Compound  System  Method  Remark  Thermodynamic threshold (T = 0 K) [eV]
Fe(C4H6)(CO)2⁺ + CO + 2e⁻ channel in electron ionization of gas-phase Fe(C4H6)(CO)3  ligand: butadiene  PBE0-D3(BJ)//ωB97X-D3(BJ)  not checked against measurements; the double hybrid and the other functionals disagree; a ground state's spin is unsure  8.56
reaction MnOBr(g) + e⁻ → MnO⁺(g) + Br(g) + 2e⁻  -  r²SCAN-D4//ωB97X-D3(BJ)  not checked against measurements  11.91
gas-phase dissociative ionization e⁻ + AlMeBr → AlBr + CH3⁺ + 2 e⁻  -  B2GP-PLYP-D3(BJ)//ωB97X-D3(BJ)  not checked against measurements  11.22
the gas-phase dissociative ionization e⁻ + IrO2I2 → IrO2I + I⁺ + 2 e⁻  -  ωB97M-V//ωB97X-D3(BJ)  not checked against measurements; includes a large, rough spin-orbit shift  10.74
the gas-phase dissociative electron attachment e⁻ + ZrOI → ZrI + O⁻  -  B2GP-PLYP-D3(BJ)//ωB97X-D3(BJ)  not checked against measurements; a ground state's spin is unsure  6.65
RhCl2⁺ + OH + 2e⁻ channel in electron ionization of gas-phase RhCl2(OH)  -  CCSD(T)//ωB97X-D3(BJ)  not checked against measurements; some of this molecule's thresholds have a large triples correction; a ground state's spin is unsure  12.43
gas-phase ion-pair dissociation e⁻ + SbH2(NCO) → SbH(NCO)⁺ + H⁻ + e⁻  -  CCSD(T)//ωB97X-D3(BJ)  not checked against measurements  10.22
gas-phase dissociative electron attachment e⁻ + SiMe3Cl → SiMe3 + Cl⁻  -  B2GP-PLYP-D3(BJ)//ωB97X-D3(BJ)  not checked against measurements  1.49